{"compound": "Ba2TiNbO6", "space_group": "P4/mmm", "system": "on the lattice of Sr2TiNbO6", "method": "r²SCAN", "electronic DOS in a window of about ±0.2 eV centered on the Fermi energy [states/eV per atom]": 0.199}
{"compound": "SnGeBi4Te8", "system": "isolated sheet", "method": "HSE06", "theoretical Eg [eV]": 0.38}
{"compound": "Ti2RuAl", "space_group": "P4/mmm", "method": "PET-OMat-S (machine-learned potential)", "wavenumber of the lowest-lying optical phonon at the Brillouin zone centre (negative if imaginary) [1/cm]": 175.6}
{"compound": "PdSe", "space_group": "P6_3/mmc", "system": "+1% uniaxial strain along [0001]", "method": "PET-OMAD-S (machine-learned potential)", "strain-induced change in total energy [meV per atom]": 0.524, "tension-positive uniaxial stress [GPa]": 0.912}
{"compound": "CdAs2O6", "space_group": "P-31m", "method": "WC", "remark": "doubtful", "hole conductivity effective mass (directional harmonic mean) [m₀]": 2.619}
{"compound": "Hf6AlBSb", "space_group": "P-6", "system": "on the lattice of Ti6AlBSb", "method": "LDA", "electronic DOS in a window of about ±0.2 eV centered on the Fermi energy [states/eV per atom]": 0.638}
{"compound": "InB2N3", "space_group": "Cm", "method": "PBE0@PBE", "theoretical minimum direct band gap [eV]": 4.388}
{"compound": "argutite (GeO2)", "system": "+1.5% biaxial strain in the (001) plane", "method": "GW (G0W0 from PBE)", "theoretical minimum direct band gap [eV]": 2.626, "experiment": "unstrained GeO2 (rutile, P42/mnm): band gap 4.68 eV"}